Calculated properties

SnTi3S8 (R-3m, no. 166) by r2SCAN+D3(BJ) -> D_calc 3.483 g/cm³, nearest-neighbor distance averaged over all atoms 2.444 Å, a 6.974 Å, unit-cell edge length c 17.62 Å, mean distance between the tin site and the 6 closest atoms 2.531 Å
Zr2NbS3Te3 (P3m1, no. 156) by r2SCAN+D3(BJ) -> D_calc 5.538 g/cm³, nearest-neighbor distance averaged over all atoms 2.684 Å, a 3.698 Å, unit-cell edge length c 19.10 Å, mean distance between the zirconium site and the 6 closest atoms 2.717 Å
C4H6N6Se3 (C2/c, no. 15) by HSE06+D3 -> D_calc 2.540 g/cm³, nearest-neighbor distance averaged over all atoms 1.239 Å, a 13.63 Å, b lattice parameter 8.263 Å, unit-cell edge length c 8.718 Å, lattice angle β of the conventional cell 92.42 degrees
HfPtSnS6 (Cm, no. 8) by r2SCAN+D3(BJ) -> D_calc 5.921 g/cm³, nearest-neighbor distance averaged over all atoms 2.456 Å, a 13.38 Å, b lattice parameter 3.603 Å, unit-cell edge length c 8.250 Å, lattice angle β of the conventional cell 105.0 degrees
W2Nb3C5 (R-3m, no. 166) by DFT-r2SCAN -> D_calc 10.76 g/cm³, nearest-neighbor distance averaged over all atoms 2.200 Å, a 3.135 Å, unit-cell edge length c 38.44 Å, mean distance between the niobium site and the 6 closest atoms 2.236 Å
USeAs (P4/nmm) by DFT-PBEsol -> D_calc 10.38 g/cm³, nearest-neighbor distance averaged over all atoms 2.829 Å, a 3.918 Å, unit-cell edge length c 8.169 Å, mean distance between the selenium site and the 5 closest atoms 2.876 Å; vs experiment: density 9.831 g/cm³ (PbFCl type, X-ray diffraction), a = 3.962, c = 8.422 Å (ZrSiS type)
CuGa2PSe2 (I-4m2, no. 119) by DFT-r2SCAN -> D_calc 5.096 g/cm³, nearest-neighbor distance averaged over all atoms 2.380 Å, a 3.898 Å, unit-cell edge length c 16.81 Å, mean distance between the copper site and the 4 closest atoms 2.394 Å
Ge3Sn6C (R3m, no. 160) by DFT-r2SCAN -> D_calc 5.693 g/cm³, nearest-neighbor distance averaged over all atoms 2.506 Å, a 4.249 Å, unit-cell edge length c 52.74 Å, average distance from the Sn site to its first coordination shell 2.648 Å
Ti5Pt (C2/m, no. 12) by DFT-PBEsol -> D_calc 7.563 g/cm³, nearest-neighbor distance averaged over all atoms 2.704 Å, a 10.01 Å, b lattice parameter 3.104 Å, unit-cell edge length c 6.521 Å, lattice angle β of the conventional cell 109.7 degrees
Ba4AsS3 (Pm-3m, no. 221) by DFT-r2SCAN -> D_calc 4.390 g/cm³, nearest-neighbor distance averaged over all atoms 3.242 Å, a 6.483 Å, mean distance between the sulfur site and the 6 closest atoms 3.242 Å
Mo12As3P (Fm-3, no. 202) by DFT-r2SCAN -> D_calc 9.800 g/cm³, nearest-neighbor distance averaged over all atoms 2.526 Å, a 9.843 Å, mean distance between the molybdenum site and the 14 closest atoms 2.860 Å
FePt4Co4 (I4/mmm) by DFT-PBEsol -> D_calc 15.53 g/cm³, nearest-neighbor distance averaged over all atoms 2.526 Å, a 7.835 Å, unit-cell edge length c 3.734 Å, mean distance between the cobalt site and the 12 closest atoms 2.605 Å
V5C3P2 (R-3m, no. 166) by DFT-r2SCAN -> D_calc 5.529 g/cm³, nearest-neighbor distance averaged over all atoms 2.126 Å, a 3.043 Å, unit-cell edge length c 39.63 Å, average distance from the V site to its first coordination shell 2.072 Å
PrNiSi (I4_1md, no. 109) by DFT-PBEsol -> D_calc 6.902 g/cm³, nearest-neighbor distance averaged over all atoms 2.539 Å, a 3.979 Å, unit-cell edge length c 13.84 Å, mean distance between the praseodymium site and the 12 closest atoms 3.043 Å
In3AsSb2 (Cm) by DFT-PBEsol -> D_calc 7.346 g/cm³, nearest-neighbor distance averaged over all atoms 2.872 Å, a 6.455 Å, b lattice parameter 5.730 Å, unit-cell edge length c 8.344 Å, lattice angle β of the conventional cell 103.8 degrees
Ta3Ni4 (I4/mmm, no. 139) by DFT-r2SCAN -> D_calc 13.46 g/cm³, nearest-neighbor distance averaged over all atoms 2.577 Å, a 3.145 Å, unit-cell edge length c 19.39 Å, average distance from the Ta site to its first coordination shell 2.798 Å
MnFe3Co (I4mm, no. 107) by DFT-PBEsol -> D_calc 8.560 g/cm³, nearest-neighbor distance averaged over all atoms 2.409 Å, a 2.790 Å, unit-cell edge length c 14.03 Å, mean distance between the cobalt site and the 14 closest atoms 2.584 Å
C15 ZrFe2 (Fd-3m) by DFT-PBEsol -> D_calc 8.140 g/cm³, nearest-neighbor distance averaged over all atoms 2.587 Å, a 6.918 Å, mean distance between the zirconium site and the 16 closest atoms 2.900 Å; vs experiment: density 7614 kg/m³ (C15 Laves, polycrystal, theoretical density from lattice constant, XRD), a = 7.05 Å (C15)
AlTaO4 (aluminum tantalate) (Cmc2_1, no. 36) by DFT-r2SCAN -> D_calc 6.334 g/cm³, nearest-neighbor distance averaged over all atoms 1.835 Å, a 3.605 Å, b lattice parameter 16.03 Å, unit-cell edge length c 4.935 Å, mean distance between the aluminum site and the 7 closest atoms 2.213 Å; vs experiment: AlTaO4 (alumotantite, Pbcn): density 7.47 g/cm³
Pt3Cu7 (Amm2, no. 38) by DFT-PBEsol -> D_calc 13.60 g/cm³, nearest-neighbor distance averaged over all atoms 2.554 Å, a 3.702 Å, b lattice parameter 3.705 Å, unit-cell edge length c 18.34 Å, mean distance between the copper site and the 12 closest atoms 2.599 Å
HfFe4Cu (F-43m, no. 216) by DFT-r2SCAN -> D_calc 9.633 g/cm³, nearest-neighbor distance averaged over all atoms 2.551 Å, a 6.846 Å, mean distance between the copper site and the 16 closest atoms 2.871 Å
Zr2SiC (P63/mmc) by DFT-r2SCAN -> D_calc 5.694 g/cm³, nearest-neighbor distance averaged over all atoms 2.446 Å, a 3.325 Å, unit-cell edge length c 13.56 Å, mean distance between the silicon site and the 12 closest atoms 3.085 Å
UCo2Ge2 (P4/mmm) by DFT-PBEsol (remark: doubtful) -> D_calc 11.00 g/cm³, a 3.990 Å, unit-cell edge length c 9.506 Å
Sr2CoPO6 (Fm-3m, no. 225) by DFT-PBEsol -> D_calc 5.737 g/cm³, nearest-neighbor distance averaged over all atoms 1.939 Å, a 7.478 Å, mean distance between the phosphorus site and the 6 closest atoms 1.725 Å